Simulation summary

With rev-vdW-DF2, we obtain for the band of the O-H stretch of weakly hydrogen-bonded OH bonded to Si (one mode per cell) at the reacting site before the step O-SiMe3* + ZnEt2 → O-ZnEt* + SiMe3Et (earlier: SiMe3(NMe2) binds at O-H and loses NMe2 as HNMe2) on Q³ α-cristobalite SiO2(101) surface (4.9 SiOH nm⁻²) (1.6 nm² cell) (remark: such values missed their lab check in r2SCAN+rVV10) a harmonic vibrational frequency of 3618 cm-1.

With RPBE, we obtain for Mg grain-boundary diffusion in the (11-22)[1-100] symmetric tilt GB of HCP Ru (remark: the same calculation in r2SCAN missed its lab check) a segregation energy from the Ru lattice interior, most stable bulk site as reference (negative = stable segregation) of -0.46 eV.

Calculations on a tin dopant on a hafnium site paired with a zirconium dopant on a hafnium site in monoclinic HfO2 in P21/c (charge -1, spin 1/2, about C1 symmetry, nucleus: O with 3 Hf at 2.11 to 2.20 Å and 1 Sn at 2.36 Å, 2.36 Å from the atom with the most spin) with HSE06 (remark: this charge is never the stable one) yield a ¹⁷O HFC principal value A_ii (lowest in magnitude) of -43.3 MHz, a principal component of A(¹⁷O) with the second-largest magnitude of -43.5 MHz, a ¹⁷O principal hyperfine coupling constant (largest in magnitude) of -65.8 MHz and a core contribution to the ¹⁷O Fermi contact term of 5.30 MHz.

With r²SCAN+rVV10, we obtain for EtSH adsorbed on bare α-Al2O3(1-102) (coverage 0.82 per nm², reacted: split into C2H5S (on Al) and H (on O), 1 S-H bond opened) (remark: not checked against measurements; other products may be lower) a reactive adsorption energy relative to the gas-phase molecule (negative = exothermic) of -1.57 eV.

Calculations on a Mo atom (in Cl3Mo; bonded to 3 Cl, and to 3 Si of the surface) of reacted MoCl5 (split into Cl3Mo (on Si) and 2 × Cl (on Si)) on pristine p(2×2)-reconstructed Si(100) with buckled dimers (coverage 0.85 per nm²) with PBEsol ΔSCF on r²SCAN+rVV10 geometries (remark: not checked against measurements; other products may be lower; about the mean of a spin-split line; less sure for a transition metal in a compound) yield a core-level Mo 3d5/2 binding-energy shift relative to Mo bonded to 6 C in gaseous hexacarbonylmolybdenum of -1.70 eV.

With PBEsol, we obtain for the [-111] step on the (211) surface of W in Im-3m (unreconstructed, one layer high, from the vicinal (523) surface with terraces 11.2 Å wide) (remark: rough, as it depends on the slab's thickness; such dipoles came out smaller than the few measured ones) a step dipole per period along the edge (positive values lower the work function) of -0.034 D.

With HISS, we obtain for an O vacancy with 2 H atoms added near the interface between orthorhombic Hf0.5Zr0.5O2(100) and amorphous SiO2 (3.0 Å into the orthorhombic Hf0.5Zr0.5O2 from interface 1) (remark: one site in one model; a metastable level in HSE06; the passivant doesn't stay bonded at the defect; its depth differs with its charge; the same calculation in HSE06 missed its lab check) a thermodynamic transition level (+3/+2) with respect to the valence band maximum of orthorhombic Hf0.5Zr0.5O2 of 2.78 eV.

With HSE06, we obtain for a niobium dopant on a zirconium site in m-ZrO2 (charge 0, spin 1/2, about C1 symmetry) a N↑ − N↓ summed over all Nb atoms of 0.77 electrons, a N↑ − N↓ summed over all O atoms of 0.18 electrons and a N↑ − N↓ summed over all Zr atoms of 0.04 electrons.